Computed values

Within HSE06, VWB4 (Pmmm, no. 47) (remark: doubtful: it includes the strain energy of another functional's geometry) is found to have a mixing energy relative to VB2 and WB2 in the P6/mmm structure of -2.763 meV/atom.